Computed values

At the LAK on r2SCAN geometries level, an O atom (neighbours In at 2.09 Å (which has 5 O), In at 2.17 Å (6 O), In at 2.22 Å (5 O); 3.27 Å from the defect) at an O vacancy (charge +1; the missing O was bonded to 3 In; nearest metals In at 2.3 Å, In at 2.4 Å, In at 2.8 Å, In at 3.0 Å and In at 3.2 Å) in indium zinc oxide (amorphous, 5 In per 1 Zn) (remark: not checked against measurements; a learned potential made the glass; it may ionize in a larger cell; this form is never the stable one in HSE06) shows a ¹⁷O isotropic hyperfine coupling constant of -54.6 MHz, a ¹⁷O hyperfine tensor eigenvalue closest to zero of -44.4 MHz, a principal ¹⁷O HFCC (middle in magnitude) of -45.0 MHz and a ¹⁷O hyperfine principal value (largest in magnitude) of -74.3 MHz. According to HSE06 on r2SCAN geometries, the monoclinic β polymorph of Ga2O3 (C2/m) with Ga-site Ge doping (site fraction 4.17%, dopant density 1.6×10²¹/cm³) (ordered array of neutral impurities, 4 nearest-neighbor O, pure host's r2SCAN lattice, local symmetry Cs, spin-orbit coupling neglected) (remark: not checked against measurements; another form is close in energy, and other methods may prefer it) has a v_doped/v_undoped (band velocity at the Fermi surface, supercell folding corrected) of 1.03, a spectral weight of the unfolded band at the Fermi surface of 94 %, a contribution of germanium orbitals to the band on the Fermi surface (FS) of 5.9 % and a host band weight on the substitution site before doping (at the Fermi surface) of 2.0 %. According to r2SCAN+rVV10, Hf0.5Zr0.5O2:Si (Pca2₁, Si on 6.25% of cation sites) (lattice-matched to the polar phase's (111) plane under -2% biaxial strain, own minimum-energy orientation, cation disorder from a single Hf15Zr15Si2O64 SQS) has an average effective coordination number of Si of 5.2, an average bond length lav of Si of 1.787 Å, an average effective coordination number of Hf of 6.3, an average bond length lav of Hf of 2.101 Å, an average effective coordination number of Zr of 6.5 and an average bond length lav of Zr of 2.123 Å. According to ωB97M-V//ωB97X-D3(BJ), the gas-phase dissociative ionization e⁻ + InF2Cl → InF2⁺ + Cl + 2 e⁻ (remark: not checked against measurements) has a thermochemical onset at 0 K of 12.61 eV. At the DFT-PBEsol level, the band of the rock of CH3 bonded to C (mixed with the rock of CH3 bonded to N; rock of CH2 bonded to C and N; the 2nd highest in wavenumber of 4 such; 3 modes per cell) at the reacting site after the step Hf(NEtMe)4 → Hf(NEtMe)3* + NEtMe* on bare (0001) surface of β-Si3N4 (simulation cell of 1.5 nm²) (remark: not checked against measurements; the product may have lower forms; rough, from few k-points) shows an IR intensity per cell summed over both in-plane directions of 51 km/mol. At the DFT-r2SCAN level, an O atom (bonded to 1 Ga and 2 Zn; 3.00 Å from the defect) at interstitial H (charge -1; as a hydroxyl; nearest metals Zn at 2.3 Å, Zn at 2.5 Å, Zn at 2.6 Å, In at 2.7 Å and Ga at 3.3 Å) in InGaZnO4 (amorphous) (remark: not checked against measurements; a learned potential made the glass; it may ionize in a larger cell; metals trap two of the electrons, and in HSE06 such forms are almost never as stable as charge +1; without the cell's charged background, about 0.2 eV higher per unit of positive charge; with the core hole its sign may differ) shows an O 1s binding energy shift without final-state effects, relative to the O average in the defect-free film of -0.60 eV and an initial-state oxygen 1s core-electron binding energy minus that of the same atom without the defect of -0.23 eV. According to HSE06-D3(BJ)//r2SCAN+rVV10, the reaction Cl* + H* → HCl(g) (recombinative desorption) at the two atoms of one dimer (Si-Cl and Si-H) on otherwise clean (2×1)-Si(001) with a lone Ga atom right below the active site (surface supercell of 2.36 nm²) (remark: not checked against measurements) has a reaction energy including product desorption of 2.76 eV. At the DFT-HSE06 level, a substitutional Al impurity at the Si site (Al(Si)) in 4H-silicon carbide (space group P63mc, #186) (substitutional site 2b, coordination number 4 with C ligands, mean bond length at the site 1.89 Å) (remark: a further charge may be stable; not checked against measurements) shows a maximum stable charge state, q_max of 0.00 e and a lowest stable charge state q of -1 e. According to PBE0-D3(BJ)//ωB97X-D3(BJ), the gas-phase ion-pair formation e⁻ + SnH3(NEt2) → SnH3⁻ + NEt2⁺ (rearranged) + e⁻ (remark: not checked against measurements) has a thermochemical onset at 0 K of 5.71 eV. According to LC-ωPBE-D3(BJ)/SMD//B3LYP-D4, aqueous-phase scission of the tungsten–oxygen bond in WO2(OH)-OWO2OH (a molecular model for WO3) by the F⁻ ion (1 M etchant, 3 more waters treated explicitly, bond from the metal to the incoming group forms first) (remark: this method missed its lab check; includes the metal's uptake of water; the metal may hold too few waters; forms with a further bridge, which can be much lower, were left out) has a Gibbs free energy of the reactant complex relative to the separated reactants at 25 °C of -25.2 kJ mol⁻¹, a first transition-state free energy with respect to infinitely separated reactants (tungsten–fluorine bond formation and hydrogen transfer, 25 °C) of -5.8 kJ mol⁻¹, a G_rel of the 1st intermediate (intact bond, new metal-bound group other than H2O, T = 25 °C, referenced to separated reactants) of -60.8 kJ mol⁻¹, a ΔG of TS2 vs. separated reactants (H transfer, 25 °C) of -36.1 kJ mol⁻¹, a Gibbs energy of the 2nd intermediate with respect to the infinitely separated reactants at 25 °C (bond retained, new group other than water coordinated to the metal) of -39.4 kJ mol⁻¹ and a free energy at 25 °C of the third activated complex (cleavage of the W-O bond) with the separated reactants taken as zero of -22.1 kJ mol⁻¹. At the TASK level, V_O near the interface of orthorhombic Hf0.5Zr0.5O2 with its (100) face on amorphous SiO2 (distance to interface 2 = 5.8 Å, in a-SiO2, Si coordination number 2) (remark: one site in one model; the same calculation in HSE06 missed its lab check) shows a defect charge transition energy (+2/0) above the valence band edge of orthorhombic Hf0.5Zr0.5O2 of 0.60 eV. At the rev-vdW-DF2 level, Ti(CH3CH(CH3)OH)N adsorbed on N/Ti-terminated TiN(100) shows a minimum bond length from adsorbed-species titanium to surface nitrogen of 1.95 Å, a shortest adsorbate-surface Ti-Ti bond length of 2.75 Å, a minimum bond length from adsorbed-species nitrogen to surface titanium of 1.90 Å, a maximum C-C bond length within the adsorbate of 1.52 Å, a Ti–O bond length in the adsorbate of 2.14 Å and a C–O bond length in the adsorbate of 1.48 Å. At the rev-vdW-DF2 on r2SCAN+rVV10 geometries level, the reaction Si-H + NH3 → Si-NH2 + H2 of one molecule with one Si-H bond in Si44N62H26 supercell representing amorphous SiN:H with 20 at% H (at one typical bond of length 1.48 Å, where the Si under attack is bound to H at 1.48 Å and three N at 1.71, 1.75 and 1.75 Å, and the departing H to 1 Si) (remark: not checked against measurements; the glass is a bond-switching model) shows a reactant complex energy with respect to the isolated molecule and the empty glass of 0.00 eV. According to DFT-r2SCAN, the L12 Al3Sc(111) / C54 TiSi2(001) junction (listed from the bottom up, matched at 3:4 surface cells, strained by up to 2.7%, close-packed rows parallel, with a the shortest axis and c the longest) (remark: an idealized interface) has a sum of net atomic Bader charges in the bottom Al3Sc per unit area of 4.5 e/nm² and a Bader-partitioned net charge per unit area of the upper TiSi2 of -4.5 e/nm². At the PBEsol ΔSCF on r2SCAN+rVV10 geometries level, a Nb atom (bonded to 5 O, and to O of the surface) of intact adsorbed Nb(OEt)5 on (101) face of alpha-cristobalite SiO2 carrying 4.9 hydroxyls per square nanometre as single silanols (coverage 0.61 × 10¹⁴ cm⁻²) (remark: its lab check passed, but had no case like this; its calibration, in a metal, may not carry over; less sure for a transition metal in a compound) shows an EB(Nb 3d5/2) (adsorbate-free surface E_vac = 0, calibrated to one experimental line) of 211.60 eV. According to rev-vdW-DF2, CH* on Ni/Si-terminated NiSi(111) with Si* preadsorbed at 7.8 nm⁻² (A = 1.16 nm²) (remark: this method missed its lab check on clean surfaces; the surface itself rearranges) has an E_form using CH4 gas and H2 gas as references of 0.71 eV and a change in adsorption energy relative to the clean surface (positive = weaker binding) of -0.22 eV.